Computed values

amorphous Ga-Zn mixed oxide with a molar Ga-to-Zn ratio of 1:1, Ga atom (bonded to 4 O; 2.29 Å from the defect) at interstitial H (charge -1; as a hydroxyl; nearest metals Ga at 2.3 Å, Zn at 2.4 Å, Zn at 2.6 Å, Zn at 2.7 Å and Zn at 2.9 Å) / r2SCAN meta-GGA (remark: not checked against measurements; a learned potential made the glass; metals trap two of the electrons; without the cell's charged background, about 0.2 eV higher per unit of positive charge; with the core hole its sign may differ) / initial-state contribution to the Ga 1s binding energy shift from the average over Ga atoms in the defect-free film 0.30 eV / initial-state gallium 1s core-electron binding energy minus that of the same atom without the defect 0.31 eV